With vdW-DF-C09, we obtain for Sn<sub>2</sub>Re<sub>2</sub>S<sub>7</sub>Se (space group #156) an electronic density of states near the Fermi level (within about 0.4 eV) of 0.351 states/eV per atom.

Calculations on Ga<sub>4</sub>Al<sub>4</sub>N<sub>7</sub>As (space group #6) (+1.6% [100] uniaxial strain, lateral dimensions fixed) with DFT (PBE) yield an electronic density of states near the Fermi level (within about 0.4 eV) of 0.054 states/eV per atom, a strain energy per atom of 2.685 meV/atom and a uniaxial stress (tension positive) of 4.447 GPa.

With DFT (PBE), we obtain for HfMn4Al8 (space group I4/mmm) an electronic density of states near the Fermi level (within about 0.4 eV) of 0.657 states/eV per atom.

With DFT (r2SCAN), we obtain for Pa<sub>3</sub>Sb<sub>4</sub> (space group #220) an electronic density of states near the Fermi level (within about 0.4 eV) of 2.229 states/eV per atom.

With DFT (PBE), we obtain for HfTi<sub>2</sub>VO<sub>8</sub> (space group #47) (uniaxial [001] strain of -2%) (remark: doubtful: the average over energy may be far from the value at the Fermi level itself, and can even change the other way) an electronic density of states near the Fermi level (within about 0.4 eV) of 0.235 states/eV per atom.

With DFT (PBE), we obtain for RuFe<sub>2</sub>Pd (space group #123) (remark: doubtful) an electronic density of states near the Fermi level (within about 0.4 eV) of 1.232 states/eV per atom and a largest local magnetic moment (spin contribution) of 2.873 Bohr magnetons.

Calculations on ReW2NbSe8 (space group P3m1) (+4.5% shear deformation between [11-20] and [1-100]) with PBE+D3(BJ) yield an electronic density of states near the Fermi level (within about 0.4 eV) of 0.381 states/eV per atom, a spin polarization near E<sub>F</sub> of 8.95 %, a largest local magnetic moment (spin contribution) of 0.439 Bohr magnetons, a strain energy per atom of 6.717 meV/atom and a tangential stress of 2.401 GPa.

Calculations on Co<sub>6</sub>ZrSiGe<sub>5</sub> (space group #183) with DFT (PBE) yield an electronic density of states near the Fermi level (within about 0.4 eV) of 0.737 states/eV per atom.